{"compound": "TlYSe₂", "space_group": "I4/mcm, No. 140", "method": "DFT-PBEsol", "mh* (harmonic average over directions) [m_0]": 0.334}
{"compound": "fcc Au", "system": "(001)-plane biaxial strain: +1%", "method": "PET-OMat-S (machine-learned potential)", "strain energy [meV atom⁻¹]": -0.152, "half-trace of the in-plane stress tensor (compression negative) [GPa]": -0.070}
{"compound": "HfZr₃Ni₄Sn₄", "space_group": "P4̄3m, No. 215", "method": "DFT-PBEsol", "mh* (harmonic average over directions) [m_0]": 0.604, "shear modulus (VRH average) [GPa]": 80.73, "Young's modulus (Voigt–Reuss–Hill average) [GPa]": 202.2, "highest Γ-point phonon frequency of the simulation cell [cm⁻¹]": 236.5, "mixing enthalpy with respect to F4̄3m HfNiSn and F4̄3m ZrNiSn [meV atom⁻¹]": 0.214, "isotropic Poisson ratio (VRH)": 0.253}
{"compound": "Nb₂TiC₃", "space_group": "Immm, No. 71", "method": "PET-OMAD-S (machine-learned potential)", "shear modulus (VRH average) [GPa]": 151.8, "Young's modulus (Voigt–Reuss–Hill average) [GPa]": 381.5, "isotropic Poisson ratio (VRH)": 0.257, "longitudinal wave velocity of the polycrystalline aggregate [km/s]": 8.137, "polycrystalline shear wave velocity [km/s]": 4.656, "Debye temperature from elastic constants [K]": 699.8}